DFT results

According to r2SCAN meta-GGA, HfSnSi$_{2}$O$_{8}$ (#6) (+1% equibiaxial strain in (001)) has a calculated minimum direct energy gap of 3.023 eV. At the DFT-LDA level, MgCdIn4Se8 (F-43m) shows a calculated minimum direct energy gap of 0.487 eV.